Task: estimate the DFT-HSE06 result for RhHgF6 (space group R-3).
Answer: mean atomic volume 15.1 A^3/atom

Q: What does PET-OMat-S (machine-learned potential) give for ZnPt3Ag2 (space group P4/mmm)?
A: The lowest Γ-point phonon frequency excluding acoustic modes (imaginary reported as negative) is 46.26 1/cm.

Task: estimate the DFT-PBEsol result for Ti5Ag (space group P-6m2).
Answer: mean density of states in a window of roughly ±0.2 eV centred on EF 1.078 states/eV per atom, single-crystal elastic constant C11 130.1 GPa, single-crystal elastic constant C12 134.1 GPa, single-crystal elastic constant C13 79.82 GPa, single-crystal elastic constant C33 206.6 GPa and single-crystal elastic constant C44 39.15 GPa

Task: estimate the DFT-HSE06 result for Ca4TeSI2 (space group P2/m).
Answer: mean density of states in a window of roughly ±0.2 eV centred on EF 0.393 states/eV per atom

Task: estimate the PBEsol+D3 result for Bi3Rb3Te2SSe3 (space group Cm) (remark: doubtful).
Answer: directional harmonic mean hole mass ⟨1/mh*⟩⁻¹ 0.804 m_0

Q: What does TASK give for Al2InCNO (space group R-3m)?
A: The electron effective mass m* is 0.36 m_0.

Q: What does PET-OMat-S (machine-learned potential) give for Fe3SnGe2 (space group P6/mmm)?
A: The mean atomic volume is 15.4 A^3/atom.

Q: What does DFT-r2SCAN give for Sc6IrRu3Tl2 (space group I4mm)?
A: The formation energy from the elements is -0.68 eV atom⁻¹.